DFT results

| Crystal | System | Theory | Strain-induced change in total energy [meV/atom] | Average in-plane normal stress (+ tensile, − compressive) [GPa] |
|---|---|---|---|---|
| montroydite (HgO) | -2.4% biaxial (010) strain at constant perpendicular cell length | r2SCAN+D3(BJ) | 11.21 | -4.676 |